Within rev-vdW-DF2, CHCNH2 adsorbed on the Co (0001) facet is found to have a shortest bond from adsorbate C to surface Co of 2.00 Å, a C-H bond length within the adsorbate of 1.10 Å, a C-C bond length within the adsorbate of 1.42 Å, a C-N bond length within the adsorbate of 1.37 Å and a longest N-H bond length within the adsorbate of 1.02 Å.